Computed values

Formula & Symmetry & Case & Method & Result \\
\hline
Ti2Fe3Ga & P63/mmc & - & DFT-PBEsol & calculated energy gap 0.00 eV \\
Cu3 Mn1 Ni4 & I4/mmm & +1% biaxial strain in the (001) plane & MACE-MPA-0 (machine-learned potential) & E$_{strain}$ 1.178 meV per atom; average in-plane normal stress (+ tensile, − compressive) 1.572 GPa \\